Relaxed structures from a DFT study of Rh(acac)3 adsorbed on Rh(211) precovered with 4.5 Si per nm²

They can include metastable forms and reference structures, such as a clean host or a free molecule. Learned potentials proposed many of the starting structures, and made any amorphous part.

A slab (C15H21O6Rh121Si8), relaxed in rev-vdW-DF2 with the first 60 atoms held:
171
Lattice="13.4753 0 0 -2.6951 13.2031 0 0 0 30" pbc="T T F"
Rh 6.738 0 6
Rh -0.27 1.32 6
Rh 6.199 2.641 6
Rh -0.808 3.961 6
Rh 5.66 5.281 6
Rh -1.347 6.601 6
Rh 5.121 7.922 6
Rh -1.887 9.242 6
Rh 4.582 10.562 6
Rh -2.426 11.883 6
Rh 2.156 0.44 6.778
Rh 8.624 1.76 6.778
Rh 1.617 3.081 6.778
Rh 8.085 4.401 6.778
Rh 1.078 5.721 6.778
Rh 7.546 7.042 6.778
Rh 0.539 8.362 6.778
Rh 7.007 9.682 6.778
Rh 0 11.002 6.778
Rh 6.468 12.323 6.778
Rh 11.05 0.88 7.556
Rh 4.043 2.2 7.556
Rh 10.511 3.521 7.556
Rh 3.504 4.841 7.556
Rh 9.972 6.161 7.556
Rh 2.965 7.482 7.556
Rh 9.433 8.802 7.556
Rh 2.426 10.122 7.556
Rh 8.894 11.443 7.556
Rh 1.887 12.763 7.556
Rh 0 0 8.334
Rh 6.468 1.32 8.334
Rh -0.539 2.641 8.334
Rh 5.929 3.961 8.334
Rh -1.078 5.281 8.334
Rh 5.39 6.601 8.334
Rh -1.617 7.922 8.334
Rh 4.851 9.242 8.334
Rh -2.156 10.562 8.334
Rh 4.312 11.883 8.334
Rh 8.894 0.44 9.112
Rh 1.887 1.76 9.112
Rh 8.355 3.081 9.112
Rh 1.347 4.401 9.112
Rh 7.816 5.721 9.112
Rh 0.808 7.042 9.112
Rh 7.277 8.362 9.112
Rh 0.27 9.682 9.112
Rh 6.738 11.002 9.112
Rh -0.269 12.323 9.112
Rh 4.312 0.88 9.89
Rh 10.78 2.2 9.89
Rh 3.773 3.521 9.89
Rh 10.241 4.841 9.89
Rh 3.234 6.161 9.89
Rh 9.702 7.482 9.89
Rh 2.695 8.802 9.89
Rh 9.163 10.122 9.89
Rh 2.156 11.443 9.89
Rh 8.624 12.763 9.89
Rh 13.184 1.32 10.625
Rh 6.196 2.624 10.591
Rh 12.641 3.953 10.58
Rh 5.644 5.279 10.577
Rh 12.117 6.587 10.597
Rh 5.106 7.924 10.584
Rh 11.572 9.25 10.6
Rh 4.568 10.574 10.597
Rh 11.029 11.888 10.611
Rh 4.027 13.197 10.578
Rh 8.608 1.757 11.425
Rh 1.611 3.065 11.437
Rh 8.06 4.398 11.44
Rh 1.049 5.719 11.426
Rh 7.523 7.04 11.449
Rh 6.45 12.313 11.437
Rh 2.135 0.433 11.46
Rh 0.508 8.359 11.451
Rh 6.989 9.677 11.453
Rh -0.035 11.017 11.489
Rh 11.029 0.9 12.234
Rh 4.038 2.2 12.185
Rh 10.484 3.509 12.226
Rh 3.505 4.843 12.191
Rh 9.95 6.144 12.201
Rh 2.928 7.479 12.207
Rh 9.413 8.786 12.198
Rh 2.396 10.11 12.191
Rh 1.86 12.752 12.192
Rh 8.86 11.449 12.258
Rh 6.455 1.275 12.925
Rh -0.5 2.74 12.933
Rh 5.934 3.961 12.908
Rh -1.067 5.25 12.947
Rh 5.403 6.603 12.912
Rh -1.601 7.904 12.933
Rh 4.848 9.248 12.923
Rh 4.293 11.916 12.946
Rh 0.041 0.023 12.998
Rh -2.133 10.557 12.969
Rh 8.855 0.434 13.694
Rh 1.393 4.443 13.716
Rh 8.244 3.046 13.829
Rh 1.899 1.842 13.917
Rh 7.768 5.7 13.877
Rh 0.752 7.006 13.886
Rh 7.209 8.337 13.877
Rh 0.234 9.656 13.886
Rh 6.639 10.985 13.864
Rh -0.363 12.285 14.211
Rh 4.369 0.864 14.493
Rh 10.221 4.814 14.478
Rh 3.334 6.197 14.538
Rh 9.757 7.444 14.535
Rh 2.762 8.821 14.538
Rh 9.172 10.066 14.539
Rh 2.155 11.433 14.461
Rh 3.923 3.564 14.556
Rh 8.618 12.742 14.604
Si 12.811 1.446 14.738
Rh 10.623 2.179 14.78
Si 6.096 2.485 14.908
Si 5.603 5.273 14.94
Si 12.001 6.424 14.926
Si 5.02 7.932 14.937
Si 11.452 9.127 14.93
Si 4.394 10.64 14.918
Si 10.736 11.79 14.919
C 1.632 1.729 15.997
C 2.432 0.504 16.11
O 0.2 1.551 16.223
C -0.712 12.344 16.3
H 5.902 12.777 16.258
H 3.446 0.684 16.522
H 1.512 3.826 16.502
O -2.139 12.121 16.533
C 10.183 0.998 16.649
H 8.028 1.232 16.655
H 3.152 3.125 16.693
O 11.12 0.018 16.763
C 2.066 2.927 16.814
C 8.788 0.469 16.871
H -0.106 10.368 16.927
C 10.451 2.377 16.99
H 9.575 3.037 16.967
H 1.173 11.602 17.039
C 0.095 11.419 17.175
Rh 12.93 0.356 17.711
H 8.71 0.169 17.933
H 1.876 2.738 17.886
C 11.439 2.814 17.921
H 12.424 4.698 17.902
H 10.648 4.83 17.918
H -0.172 11.587 18.233
C 11.499 4.262 18.314
O 12.269 2.057 18.541
O 1.156 0.653 18.73
O 9.443 12.32 19.058
H 11.55 4.355 19.408
H 3.498 0.328 19.81
C 1.365 0.136 19.889
C 10.043 11.992 20.14
H 9.172 10.062 20.419
C 2.675 0.553 20.505
C -2.177 12.458 20.572
H 2.673 1.642 20.661
C 9.281 11.002 20.981
H 8.268 11.383 21.171
H 2.86 0.052 21.461
H -1.827 12.094 21.536
H 9.783 10.797 21.933

A slab (C15H21O6Rh121Si8), relaxed in rev-vdW-DF2 with the first 60 atoms held:
171
Lattice="13.4753 0 0 -2.6951 13.2031 0 0 0 30" pbc="T T F"
Rh 6.738 0 6
Rh -0.27 1.32 6
Rh 6.199 2.641 6
Rh -0.808 3.961 6
Rh 5.66 5.281 6
Rh -1.347 6.601 6
Rh 5.121 7.922 6
Rh -1.887 9.242 6
Rh 4.582 10.562 6
Rh -2.426 11.883 6
Rh 2.156 0.44 6.778
Rh 8.624 1.76 6.778
Rh 1.617 3.081 6.778
Rh 8.085 4.401 6.778
Rh 1.078 5.721 6.778
Rh 7.546 7.042 6.778
Rh 0.539 8.362 6.778
Rh 7.007 9.682 6.778
Rh 0 11.002 6.778
Rh 6.468 12.323 6.778
Rh 11.05 0.88 7.556
Rh 4.043 2.2 7.556
Rh 10.511 3.521 7.556
Rh 3.504 4.841 7.556
Rh 9.972 6.161 7.556
Rh 2.965 7.482 7.556
Rh 9.433 8.802 7.556
Rh 2.426 10.122 7.556
Rh 8.894 11.443 7.556
Rh 1.887 12.763 7.556
Rh 0 0 8.334
Rh 6.468 1.32 8.334
Rh -0.539 2.641 8.334
Rh 5.929 3.961 8.334
Rh -1.078 5.281 8.334
Rh 5.39 6.601 8.334
Rh -1.617 7.922 8.334
Rh 4.851 9.242 8.334
Rh -2.156 10.562 8.334
Rh 4.312 11.883 8.334
Rh 8.894 0.44 9.112
Rh 1.887 1.76 9.112
Rh 8.355 3.081 9.112
Rh 1.347 4.401 9.112
Rh 7.816 5.721 9.112
Rh 0.808 7.042 9.112
Rh 7.277 8.362 9.112
Rh 0.27 9.682 9.112
Rh 6.738 11.002 9.112
Rh -0.269 12.323 9.112
Rh 4.312 0.88 9.89
Rh 10.78 2.2 9.89
Rh 3.773 3.521 9.89
Rh 10.241 4.841 9.89
Rh 3.234 6.161 9.89
Rh 9.702 7.482 9.89
Rh 2.695 8.802 9.89
Rh 9.163 10.122 9.89
Rh 2.156 11.443 9.89
Rh 8.624 12.763 9.89
Rh 13.185 1.334 10.599
Rh 6.187 2.634 10.611
Rh 12.649 3.96 10.582
Rh 5.643 5.266 10.616
Rh 12.121 6.584 10.606
Rh 5.108 7.906 10.607
Rh 11.579 9.235 10.582
Rh 4.567 10.573 10.598
Rh 11.034 11.882 10.581
Rh 4.021 13.202 10.582
Rh 2.133 0.435 11.449
Rh 8.596 1.765 11.434
Rh 1.598 3.076 11.434
Rh 1.064 5.719 11.44
Rh 6.982 9.676 11.445
Rh -0.032 10.997 11.448
Rh 6.442 12.314 11.433
Rh 8.066 4.406 11.463
Rh 7.527 7.031 11.464
Rh 0.521 8.355 11.452
Rh 11.039 0.883 12.192
Rh 4.021 2.192 12.203
Rh 10.484 3.532 12.21
Rh 3.501 4.831 12.236
Rh 9.949 6.159 12.207
Rh 2.945 7.479 12.216
Rh 9.413 8.791 12.208
Rh 2.4 10.117 12.197
Rh 8.865 11.433 12.208
Rh 1.868 12.753 12.198
Rh -0.003 0.011 12.917
Rh 6.482 1.251 12.932
Rh -0.542 2.692 12.942
Rh -1.597 7.912 12.932
Rh 4.86 9.266 12.936
Rh 11.317 10.556 12.912
Rh 4.306 11.914 12.947
Rh 5.949 3.955 12.993
Rh 12.396 5.237 12.964
Rh 5.438 6.596 12.982
Rh 8.927 0.431 13.744
Rh 1.364 4.413 13.73
Rh 7.235 8.386 13.835
Rh 1.793 1.761 13.85
Rh 8.292 3.021 13.871
Rh 0.765 7.007 13.867
Rh 0.22 9.668 13.884
Rh 6.672 11.017 13.88
Rh -0.357 12.303 13.871
Rh 7.802 5.76 14.057
Rh 4.29 0.865 14.503
Rh 10.79 2.189 14.462
Rh 2.74 8.84 14.537
Rh 9.245 10.15 14.54
Rh 2.131 11.447 14.464
Rh 8.7 12.788 14.54
Rh 3.772 3.496 14.613
Rh 10.191 4.805 14.567
Rh 3.315 6.193 14.577
Rh 9.83 7.519 14.552
Si 13.044 1.411 14.911
Si 6.135 2.405 14.877
Si 12.038 6.442 14.907
Si 4.965 7.959 14.923
Si 11.519 9.23 14.941
Si 4.4 10.674 14.927
Si 10.937 11.89 14.936
Si 5.46 5.162 14.972
C 7.779 5.636 16.165
O 6.478 4.979 16.408
C 4.509 1.464 16.511
H 2.438 2.013 16.465
C 8.997 4.823 16.465
O 5.858 2.086 16.579
C 3.428 2.481 16.556
H 9.836 5.488 16.744
H 8.729 7.517 16.704
H 6.957 7.6 16.686
H 1.282 3.965 16.834
H 10.58 2.15 16.912
C 7.805 6.95 16.936
H 2.526 12.754 17.221
C 9.097 3.644 17.28
H 11.264 3.752 17.287
H 0.754 12.982 17.302
C 4.421 0.275 17.437
C 3.363 3.667 17.368
H 2.123 5.424 17.442
C 10.455 3.057 17.543
C 2.023 4.335 17.555
O 8.153 3.028 17.875
Rh 6.228 3.599 17.941
H 7.789 6.733 18.017
O 4.307 4.188 18.06
H 4.52 0.604 18.486
H 10.524 2.728 18.59
H 1.675 4.132 18.582
O 6.652 5.081 19.207
O 5.996 2.215 19.352
C 6.734 4.902 20.474
C 6.199 2.456 20.595
H 8.042 6.545 20.895
H 6.319 6.925 21.033
H 6.725 0.46 21.151
C 6.543 3.693 21.159
C 7.074 6.153 21.242
H 5.013 0.848 21.368
C 6.031 1.247 21.479
H 6.666 3.719 22.24
H 7.122 5.973 22.321
H 6.215 1.481 22.533
